a 6-atom Mo cluster on bare TaC(100), unreacted with the surface; PBEsol (remark: the same calculation in r2SCAN+rVV10 missed its lab check; a larger cell may hold a lower, longer shape); energy of the heaped or upright form less the flat-lying form: 1.01 eV
amorphous In-Ga-Zn oxide (In:Ga:Zn = 2:1:2), Zn atom (neighbours O at 1.90, 1.97, 2.03 and 2.07 Å; nearest metal In at 3.02 Å), defect-free, quenched sample 4; r2SCAN (remark: not checked against measurements; a learned potential made the glass); initial-state chemical shift of the Zn 1s binding energy from its mean in the defect-free film: 0.01 eV